Calculated properties

When the Si–O cleavage reaction Si(CH₃)(OH)₂–OSiH₃ + HF + HCl in water (cluster model of low-k OSG) (1 M pre-complexed etchant, +3 explicit H2O, associative route) is calculated with ωB97M-V/C-PCM//B3LYP-D4 (remark: this method missed its lab check; the change with temperature is unreliable), the log10(k_Eyring/s⁻¹) per bond at 80 °C with 1 mol/L pre-associated etchant is 2.5.

When Ge–H bond rupture in aqueous medium with F⁻ as the etching species (SiGe represented by the cluster Ge(SiH₃)(OH)₂–H) (3 additional explicit water molecules, 1 M etchant, associative mechanism) is calculated with LC-ωPBE-D3(BJ)/SMD//B3LYP-D4 (remark: this method missed its lab check; the change with temperature is unreliable; ωB97M-V's barriers for Ge and SiGe are far above those from measured etch rates), the log10 of the Eyring rate constant per bond (s⁻¹) at 80 °C and 1 M etchant is -10.2.

When HF attack on a Si(CH₃)(OH)₂-NHSiH₃ cluster representing SiCN with Si–N bond rupture in aqueous medium (3 additional explicit water molecules, 1 M etchant, associative mechanism) is calculated with ωB97M-V/C-PCM//B3LYP-D4 (remark: this method missed its lab check; the change with temperature is unreliable; ωB97M-V's Si-N barriers are far below those from measured etch rates), the log10 of the Eyring rate constant per bond (s⁻¹) at 80 °C and 1 M etchant is 2.9.

When the aqueous cleavage of the Si-B bond of Si(OH)3-BH3⁻ (a cluster model of boron-doped silicon) by OH⁻ (3 further explicit waters, etchant at 1 mol/L, dissociative path) is calculated with PBE0-D3(BJ)/SMD//B3LYP-D4 (remark: this method missed its lab check; the change with temperature is unreliable; continuum solvation is poor at so high a charge), the log10 of the Eyring rate constant per bond (s⁻¹) at 80 °C and 1 M etchant is -7.4.

When the aqueous cleavage of the Si-C bond of Si(OH)3-CH(SiH3)2 (a cluster model of SiC or SiCO) by water (3 further explicit waters, in pure water, associative path) is calculated with LC-ωPBE-D3(BJ)/SMD//B3LYP-D4 (remark: this method missed its lab check; the change with temperature is unreliable), the log10 of the per-bond transition state theory rate in s⁻¹ at 80 °C in pure H2O is -12.5 and the log10 of the per-bond transition state theory rate in s⁻¹ at 160 °C in pure H2O is -9.4.

We ran LC-ωPBE-D3(BJ)/SMD//B3LYP-D4 on H₃O⁺-assisted hydrolysis of Ga(OH)₂(H₂O)–AsH₂ (a cluster mimicking GaAs) at the Ga–As bond in water (4 additional explicit water molecules, 1 M etchant, hydrolysis) (remark: this method missed its lab check; the change with temperature is unreliable; the metal has fewer neighbors than in many solids, so may react far more easily than its film; the metal may hold too few waters; ωB97M-V's barriers on metals are below measured ones) and found that its log10 of the Eyring rate constant per bond (s⁻¹) at 80 °C and 1 M etchant is 3.6 and its log10 of the Eyring rate constant per bond (s⁻¹) at 160 °C and 1 M etchant is 5.2.

We ran PBE0-D3(BJ)/SMD//B3LYP-D4 on H₃PO₄ attack on a TiF₃-OTi(OH)₃ cluster representing TiO₂ with Ti–O bond rupture in aqueous medium (3 additional explicit water molecules, 1 M etchant, pathway in which the metal first binds the incoming group) (remark: this method missed its lab check; the change with temperature is unreliable; the metal has fewer neighbors than in many solids, so may react far more easily than its film; the metal may hold too few waters; ωB97M-V's barriers on metals are below measured ones; forms with a further bridge, which can be much lower, were left out) and found that its log10 of the Eyring rate constant per bond (s⁻¹) at 80 °C and 1 M etchant is 6.3 and its log10 of the Eyring rate constant per bond (s⁻¹) at 160 °C and 1 M etchant is 7.6.

When rupture of the Si–O bond of Si(OH)₂F-OSi(OH)₃ (a molecular model of SiO₂) on attack by acetic acid in water (3 additional explicit water molecules, 1 M etchant, associative mechanism) is calculated with PBE0-D3(BJ)/SMD//B3LYP-D4 (remark: this method missed its lab check; the change with temperature is unreliable), the log10 of the Eyring rate constant per bond (s⁻¹) at 80 °C and 1 M etchant is -0.1.